ReB2 (P63/mmc) / r²SCAN / mass density: 12.95 g/cc / mean nearest-neighbor separation: 1.899 Å / lattice parameter a: 2.970 Å / average nearest-neighbor distance at the 10-coordinate Re site: 2.332 Å [measured: ReB2 (hexagonal, P63/mmc): density 12.68 g/cm³ (theoretical density from lattice)]